- amorphous-phase InGaZnO4, O atom (bonded to 2 In, 1 Ga and 1 Zn; 3.34 Å from the defect) at an O vacancy holding one H (charge +1; as H on metal; the missing O was bonded to 1 In, 1 Ga and 1 Zn; nearest metals Ga at 2.0 Å, In at 2.3 Å, Zn at 2.5 Å, Ga at 2.8 Å and Ga at 3.2 Å): LAK on r2SCAN geometries (remark: such values missed their lab check; a learned potential made the glass) ¹⁷O quadrupolar coupling constant C_Q -2.08 MHz